At the DFT-r2SCAN level, Cu2GeTeS2 (No. 44) shows a minimum site-exchange energy of two unlike atoms of 1.04 eV.
According to r²SCAN+rVV10, the SbTe2(01-11) surface (No. 164) has a γ_surf of 0.29 J/m2.
At the DFT-r2SCAN level, CaZnBi2 (No. 139) shows a net magnetization of 0.00 μ_B/atom.
At the DFT-r2SCAN level, Cu3BeSe4 (No. 121) shows a crystal density of 5.52 g cm⁻³, an E_hull (compound itself excluded from the hull) of 39 meV per atom, an E_coh of 3.55 eV/atom and a density of states at the Fermi level of 0.53 per eV per atom.
At the DFT-r2SCAN level, CdTi2O5 (No. 63) shows a modulus of elasticity in shear of 52 GPa and a Young's modulus of 142 GPa.
At the DFT-r2SCAN level, UCo2Si2 (No. 139) shows a √⟨v_F²⟩ of 3.93 10⁵ m/s, an intraband plasma frequency for a-axis polarisation of 3.67 eV, an ω_p,b of 3.67 eV and a plasma frequency along the c axis of 4.27 eV.
At the the study of a defect (r²SCAN, against HSE06's band edges, with one trapped carrier's self-interaction removed) level, As on Se's site in β-Ga2Se3 (Cc) shows an energy of formation of the defect with the Fermi energy at the gap centre, in the growth limit that favours it of 0.56 eV.
According to DFT-r2SCAN, La2Rh5B4 (No. 69) has a crystal density of 8.85 g cm⁻³, an E_hull (compound itself excluded from the hull) of -18 meV per atom, an E_coh of 6.20 eV/atom and a density of states at the Fermi level of 0.34 per eV per atom.
According to band alignment (HSE06, as a correction to r²SCAN+rVV10), the Cd2TeCl3(10-2) surface (No. 14) has a HSE06 minimum band offset relative to rutile TiO2 of -1.27 eV, a VBO relative to rutile TiO2 (HSE06, positive for a VBM below that of the rutile) of -1.27 eV and a ΔE_c vs rutile TiO2 (HSE06, most stable face) of 1.03 eV.
At the r²SCAN+rVV10 level, CePt2In6Pb (No. 139) (remark: the magnetic order is undecided) shows a net magnetization of 0.00 μ_B/atom.
According to r²SCAN+rVV10, NaPr3Te4 (No. 221) has a crystal density of 6.12 g cm⁻³, an E_hull (compound itself excluded from the hull) of -1 meV per atom and a density of states at the Fermi level of 0.27 per eV per atom.
At the DFT-r2SCAN level, the Li8Ag5 gamma-brass(100) surface shows a meta-GGA (r2SCAN) adsorption energy for *H of -0.37 eV, a meta-GGA (r2SCAN) adsorption energy for *S of -2.66 eV and a r2SCAN adsorption energy of H relative to that of S of 2.29 eV.